Simulation summary

According to AM05, LaYCuZn (space group #216) (in the unit cell of LaYAgZn) has an electronic DOS in a window of about ±0.2 eV centered on the Fermi energy of 1.011 states/eV per atom and an average vF of 3.089 10⁵ m/s.
According to PET-OMat-S (machine-learned potential), Sc2HfN (space group Immm) (+2.4% biaxial strain in the (001) plane, other dimensions held) (remark: without LO-TO splitting) has a highest Γ-point phonon frequency of 467 cm⁻¹.